The (11-20) surface of RuCu in P-6m2 (5.2 Å film) was studied in SOGGA, where its density of electronic states g(E) within roughly 0.2 eV on either side of the Fermi level equals 1.307 states/eV per atom.
Within DFT (PBEsol), Sr$_2$PdGa$_3$ in No. 187 is found to have a density of electronic states g(E) within roughly 0.4 eV on either side of the Fermi level of 0.593 states/eV per atom.
Within PET-OMat-S (machine-learned potential), Cd substituting for Hg in montroydite (HgO) in Pnma (1 in 16) (remark: doubtful: it includes the strain energy of another functional's geometry) is found to have a substitutional energy of -1.12 eV.
Within DFT (r2SCAN), In on the Ca site in rock salt CaO (1/27 substitution) is found to have a length of lattice vector a of 4.801 Å, an average bond length at the dopant site (6 nearest neighbors) of 2.462 Å and a change in average atomic volume of 0.392 %.
A neutral vacancy on the Cu sublattice (next to 1 Au, 1 Cu and 6 Sn) in AuCuSn$_2$ in No. 164 (36-atom supercell) was studied in DFT (r2SCAN), where its density of electronic states g(E) within roughly 0.4 eV on either side of the Fermi level equals 0.334 states/eV per atom.
Within hybrid DFT (HSE06), Fe on the Ga site (site 3 of 8) in Ga$_8$N$_3$P$_3$Sb$_2$ in No. 8 (6.25% Fe substitution) is found to have a density of electronic states g(E) within roughly 0.4 eV on either side of the Fermi level of 0.052 states/eV per atom, a spin polarization around the Fermi energy of 5.75 %, a cell spin magnetic moment of 3.907 μB and a max. atomic spin moment m$_s$ of 3.372 μB.
Co on the Ge site in Sc$_3$GeS$_2$ in No. 164 (1/4 substitution) was studied in DFT (PBEsol), where its density of electronic states g(E) within roughly 0.4 eV on either side of the Fermi level equals 0.517 states/eV per atom.
Within BEEF-vdW, Zn$_5$HgSe$_4$Te$_2$ in No. 157 (remark: doubtful: it includes the strain energy of another functional's geometry) is found to have a ΔE$_{mix}$ vs. P31m Hg$_3$Se$_2$Te and P31m Zn$_3$Se$_2$Te of 3.126 meV/atom.
A neutral vacancy on the Fe sublattice (site 2 of 6) in Fe$_{14}$CoNi in No. 65 (32-atom supercell, elemental reference states) was studied in PET-OMat-S (machine-learned potential), where its energy of formation equals 2.12 eV.
Within DFT (LDA), Zn$_4$SiGeO$_8$ in No. 82 is found to have a CBM effective mass of 0.29 m_e.
A neutral vacancy on the Ca sublattice (next to 7 Au, 1 Ca and 6 Sn) in Ca$_2$Au$_3$Sn$_2$ in No. 12 (42-atom supercell) was studied in DFT (r2SCAN), where its density of electronic states g(E) within roughly 0.4 eV on either side of the Fermi level equals 0.355 states/eV per atom.
MgPb$_4$Se$_5$ in No. 12 was studied in SevenNet-l3i5 (machine-learned potential), where its volume equals 28.2 Å³/atom.
Within PET-OMat-S (machine-learned potential), neutral antisite Fe on the Ge sublattice (site 2 of 3) in ZrFe$_6$Ge$_6$ in No. 191 (39-atom supercell, elemental reference states) (remark: not the ground state) is found to have an energy of formation of 0.51 eV.
Within PET-OMAD-S (machine-learned potential), Ti10PdPt in C2/m is found to have a θ$_D$ from the mean sound velocity of 248.9 K.
Within WC, an ordered ScTe$_{0.5}$Se$_{0.5}$(11$\bar{2}$0) slab in No. 187 (d$_{slab}$ = 5.8 Å) is found to have an electron work function of 3.05 eV.
AgCu$_8$ in No. 148 was studied in r2SCAN+SOC, where its density of electronic states g(E) within roughly 0.2 eV on either side of the Fermi level equals 0.288 states/eV per atom.